Y2Zn (Pnma, orthorhombic), compare: mixture
functional: LDA against the same mixture relaxed again
LDA energy relative to the mixture of competing phases: -19 meV/atom

Pt3SnBi2 (P63/mmc, hexagonal), compare: mixture
functional: LDA against the same mixture relaxed again
LDA energy relative to the mixture of competing phases: 25 meV/atom

TaW2Pd (P4/nmm, tetragonal), compare: mixture
functional: LDA against the same mixture relaxed again
LDA energy relative to the mixture of competing phases: 43 meV/atom

K2HgSnS4 (I-42m, tetragonal), compare: mixture
functional: LDA against the same mixture relaxed again
LDA energy relative to the mixture of competing phases: -14 meV/atom

NaRh5P3 (P4/nmm), compare: mixture
functional: LDA against the same mixture relaxed again
LDA energy relative to the mixture of competing phases: 32 meV/atom

Zr6Os4Hg3 (I4/mmm, tetragonal), compare: mixture
functional: LDA against the same mixture relaxed again
LDA energy relative to the mixture of competing phases: 14 meV/atom

RaZn7Sc16O32 (P-43m), compare: mixture
functional: LDA against the same mixture relaxed again
LDA energy relative to the mixture of competing phases: 65 meV/atom

Sc6Hf2WC8 (P-31m, trigonal), compare: mixture
functional: LDA against the same mixture relaxed again
LDA energy relative to the mixture of competing phases: 48 meV/atom